Calculated properties

Formula; Symmetry; System; Method; Remark; Axial ⁹¹Zr hyperfine coupling b (A∥ = a + 2b) [MHz]
monoclinic zirconium dioxide; #14; Al–vacancy defect pair (Al_Zr–V_O), charge +2, spin 1/2, on the O site with 3 Zr at a mean 2.09 Å, about C1 symmetry, nucleus: Zr with 7 O at 2.04 to 2.28 Å, 4.73 Å from the atom with the most spin; HSE06; the isotropic part lacks core polarization; -1.12